First-principles data

| crystal | system | method | remark | result |
|---|---|---|---|---|
| amorphous In-Ga oxide (In:Ga = 1:5) | H on metal at interstitial H (charge -1) | r2SCAN meta-GGA | such values missed their lab check, which had only other elements; a learned potential made the glass; some sites include a lasting rearrangement of the glass; most sites probably have a lower form | size of the quadrupole coupling C_Q of ²H (mean over 32 sites) 0.070 MHz; size of the quadrupole coupling C_Q of ²H (lowest of 32 sites) 0.037 MHz; size of the quadrupole coupling C_Q of ²H (highest of 32 sites) 0.093 MHz; scatter (1σ) of the size of the quadrupole coupling C_Q of ²H (over 32 sites) 0.015 MHz; size of the quadrupole coupling C_Q of ²H (mean over the 14 sites where it's bonded to 1 Ga) 0.078 MHz; size of the quadrupole coupling C_Q of ²H (mean over the 6 sites where it's bonded to 2 Ga) 0.062 MHz |
| amorphous ternary oxide containing indium and gallium in a mole ratio of 3 to 1 | hydroxyl's H at an O vacancy holding two H (charge +2) | LAK on r2SCAN geometries | such values missed their lab check, which had only other elements; a learned potential made the glass; some sites include a lasting rearrangement of the glass | size of the quadrupole coupling C_Q of ²H (mean over 8 sites) 0.227 MHz; size of the quadrupole coupling C_Q of ²H (lowest of 8 sites) 0.147 MHz; size of the quadrupole coupling C_Q of ²H (highest of 8 sites) 0.290 MHz; scatter (1σ) of the size of the quadrupole coupling C_Q of ²H (over 8 sites) 0.050 MHz; size of the quadrupole coupling C_Q of ²H (mean over the 4 sites where its O is bonded to 2 In and 1 Ga) 0.242 MHz; size of the quadrupole coupling C_Q of ²H (mean over the 3 sites where its O is bonded to 3 In) 0.212 MHz |
| amorphous ternary oxide containing gallium and zinc in a mole ratio of 1 to 1 | hydroxyl's H at interstitial H (charge +1) | r2SCAN meta-GGA | such values missed their lab check, which had only other elements; a learned potential made the glass; some sites include a lasting rearrangement of the glass | size of the quadrupole coupling C_Q of ²H (mean over the 9 sites where its O is bonded to 1 Ga and 2 Zn) 0.213 MHz; size of the quadrupole coupling C_Q of ²H (mean over the 5 sites where its O is bonded to 3 Zn) 0.269 MHz |
| amorphous In-Ga-Zn-O (In:Ga:Zn = 1:3:2) | hydroxyl's H at interstitial H (charge +1) | LAK on r2SCAN geometries | such values missed their lab check, which had only other elements; a learned potential made the glass; some sites include a lasting rearrangement of the glass | size of the quadrupole coupling C_Q of ²H (mean over 35 sites) 0.241 MHz; size of the quadrupole coupling C_Q of ²H (lowest of 35 sites) 0.161 MHz; size of the quadrupole coupling C_Q of ²H (highest of 35 sites) 0.298 MHz; scatter (1σ) of the size of the quadrupole coupling C_Q of ²H (over 35 sites) 0.041 MHz; size of the quadrupole coupling C_Q of ²H (mean over the 3 sites where its O is bonded to 2 Ga) 0.225 MHz; size of the quadrupole coupling C_Q of ²H (mean over the 5 sites where its O is bonded to 1 Ga and 1 Zn) 0.257 MHz |